Simulation summary

DFT-r2SCAN predicts that Au6CuNi in I4/mmm has an elastic constant (C11) of 201 GPa, an elastic constant (C12) of 119 GPa, an elastic constant (C13) of 154 GPa, an elastic constant (C33) of 167 GPa, an elastic constant (C44) of 49.0 GPa and an elastic constant (C66) of 12.0 GPa.
r²SCAN+rVV10 gives CrBiSe3 in P2_1/m an elastic constant (C46) of 0.6 GPa.
r²SCAN+rVV10 gives C10H23NOZn in P-1 an elastic constant (C24) of 0.9 GPa, an elastic constant (C25) of 0.6 GPa, an elastic constant (C26) of 0.1 GPa, an elastic constant (C34) of 0.4 GPa, an elastic constant (C35) of 1.7 GPa and an elastic constant (C36) of 0.6 GPa.
DFT-r2SCAN gives CuRhTa in Imm2 an elastic constant (C11) of 275 GPa, an elastic constant (C12) of 223 GPa, an elastic constant (C13) of 143 GPa, an elastic constant (C22) of 287 GPa, an elastic constant (C23) of 197 GPa and an elastic constant (C33) of 398 GPa.